{"compound": "WTaN2", "space_group": "P-6m2", "method": "LDA", "N(E) within ~0.2 eV of EF [states/eV per atom]": 0.394, "⟨vF⟩ [10⁵ m/s]": 5.822}
{"compound": "LAO (LaAlO3)", "space_group": "Imma", "method": "r2SCAN+D4", "remark": "doubtful", "harmonic average of the effective mass of holes over crystal directions [m_0]": 1.579}
{"compound": "Pt3Cd3SnSb", "space_group": "Pmm2", "method": "revPBE", "remark": "doubtful: it includes the strain energy of another functional's geometry", "E_form [eV per atom]": -0.2}
{"compound": "KBiF4", "space_group": "R-3m", "method": "LDA", "compression modulus [GPa]": 57}